Simulation summary

r2SCAN meta-GGA predicts that the N-terminated rock-salt TaN(111) / CsCl-type NiAl(110) junction (listed from the bottom up, matched at 11:8 surface cells, strained by up to 1.8%, each crystal's close-packed rows turned from the last one's by 8°) (remark: an idealized interface; a layer is distorted or partly rebuilt) has an interlayer spacing (between the lower TaN and the upper NiAl) of 2.81 Å, a shortest N-Al distance (between the lower TaN and the upper NiAl) of 2.83 Å and a shortest N-Ni distance (between the lower TaN and the upper NiAl) of 3.05 Å.